First-principles data

With r²SCAN+rVV10 shifted to the HSE06 gap, we obtain for C2H3N in Cmc21 an E_onset (direct absorption, α = 1/μm) of 8.18 eV, a theoretical absorption onset energy minus bandgap of 0.28 eV, an E_onset (direct absorption, α = 10/μm) of 8.23 eV, a linear absorption coefficient (direct transitions, 589 nm) of 0.00 per μm and an ideal solar conversion efficiency of a 0.5 micron thick PV cell without phonon-assisted absorption of 0.0 %.
With r²SCAN shifted to the HSE06 gap, we obtain for Ca2Si5N8 in Cc, no. 9 an E_onset (direct absorption, α = 1/μm) of 5.40 eV, a theoretical absorption onset energy minus bandgap of 0.74 eV, an E_onset (direct absorption, α = 10/μm) of 5.96 eV, a linear absorption coefficient (direct transitions, 589 nm) of 0.00 per μm and an ideal solar conversion efficiency of a 0.5 micron thick PV cell without phonon-assisted absorption of 0.0 %.
With r²SCAN shifted to the HSE06 gap, we obtain for CaGeF6 in P312 an E_onset (direct absorption, α = 1/μm) of 9.19 eV, a theoretical absorption onset energy minus bandgap of 0.27 eV, an E_onset (direct absorption, α = 10/μm) of 9.59 eV, a linear absorption coefficient (direct transitions, 589 nm) of 0.00 per μm and an ideal solar conversion efficiency of a 0.5 micron thick PV cell without phonon-assisted absorption of 0.0 %.
With r²SCAN+rVV10 shifted to the HSE06 gap, we obtain for InRhF6 in C2/m, no. 12 an E_onset (direct absorption, α = 1/μm) of 4.18 eV, a theoretical absorption onset energy minus bandgap of 0.17 eV, an E_onset (direct absorption, α = 10/μm) of 4.59 eV, a linear absorption coefficient (direct transitions, 589 nm) of 0.00 per μm and an ideal solar conversion efficiency of a 0.5 micron thick PV cell without phonon-assisted absorption of 0.0 %.
Calculations on Rb2MnTeO6 in P-31c with r²SCAN+U shifted to the HSE06 gap yield an E_onset (direct absorption, α = 1/μm) of 3.89 eV, a theoretical absorption onset energy minus bandgap of 0.02 eV, an E_onset (direct absorption, α = 10/μm) of 4.12 eV, a linear absorption coefficient (direct transitions, 589 nm) of 0.00 per μm and an ideal solar conversion efficiency of a 0.5 micron thick PV cell without phonon-assisted absorption of 0.1 %.
Calculations on Bi(AsF6)F2 in P21/m, no. 11 with r²SCAN shifted to the HSE06 gap + SOC yield an E_onset (direct absorption, α = 1/μm) of 5.91 eV, a theoretical absorption onset energy minus bandgap of 0.19 eV, an E_onset (direct absorption, α = 10/μm) of 6.14 eV, a linear absorption coefficient (direct transitions, 589 nm) of 0.00 per μm and an ideal solar conversion efficiency of a 0.5 micron thick PV cell without phonon-assisted absorption of 0.0 %.
With r²SCAN+U shifted to the HSE06 gap, we obtain for Sr3CoInO6 in R-3c, no. 167 an E_onset (direct absorption, α = 1/μm) of 4.62 eV, a theoretical absorption onset energy minus bandgap of 0.27 eV, an E_onset (direct absorption, α = 10/μm) of 4.90 eV, a linear absorption coefficient (direct transitions, 589 nm) of 0.00 per μm and an ideal solar conversion efficiency of a 0.5 micron thick PV cell without phonon-assisted absorption of 0.0 %.
Calculations on MgCO3 (magnesium carbonate) in Pnma, no. 62 with r²SCAN shifted to the HSE06 gap yield an E_onset (direct absorption, α = 1/μm) of 7.58 eV, a theoretical absorption onset energy minus bandgap of 0.84 eV, an E_onset (direct absorption, α = 10/μm) of 8.35 eV, a linear absorption coefficient (direct transitions, 589 nm) of 0.00 per μm and an ideal solar conversion efficiency of a 0.5 micron thick PV cell without phonon-assisted absorption of 0.0 %.
Calculations on double perovskite NaGdMgWO6 with r²SCAN shifted to the HSE06 gap yield an E_onset (direct absorption, α = 1/μm) of 5.12 eV, a theoretical absorption onset energy minus bandgap of 0.13 eV, an E_onset (direct absorption, α = 10/μm) of 5.24 eV, a linear absorption coefficient (direct transitions, 589 nm) of 0.00 per μm and an ideal solar conversion efficiency of a 0.5 micron thick PV cell without phonon-assisted absorption of 0.0 %.
Calculations on Cs2U3O8(TeO3)2 in P-1, no. 2 with r²SCAN shifted to the HSE06 gap yield an E_onset (direct absorption, α = 1/μm) of 4.17 eV, a theoretical absorption onset energy minus bandgap of 0.22 eV, an E_onset (direct absorption, α = 10/μm) of 4.66 eV, a linear absorption coefficient (direct transitions, 589 nm) of 0.00 per μm and an ideal solar conversion efficiency of a 0.5 micron thick PV cell without phonon-assisted absorption of 0.0 %.
Calculations on Li3PoO3(OH) in P21/m with r²SCAN shifted to the HSE06 gap + SOC yield an E_onset (direct absorption, α = 1/μm) of 4.63 eV, a theoretical absorption onset energy minus bandgap of 0.20 eV, an E_onset (direct absorption, α = 10/μm) of 4.77 eV, a linear absorption coefficient (direct transitions, 589 nm) of 0.00 per μm and an ideal solar conversion efficiency of a 0.5 micron thick PV cell without phonon-assisted absorption of 0.0 %.
Calculations on Rb2KRhCl6 in P-3m1, no. 164 with r²SCAN+rVV10 shifted to the HSE06 gap yield an E_onset (direct absorption, α = 1/μm) of 3.77 eV, a theoretical absorption onset energy minus bandgap of 0.26 eV, an E_onset (direct absorption, α = 10/μm) of 4.86 eV, a linear absorption coefficient (direct transitions, 589 nm) of 0.00 per μm and an ideal solar conversion efficiency of a 0.5 micron thick PV cell without phonon-assisted absorption of 0.4 %.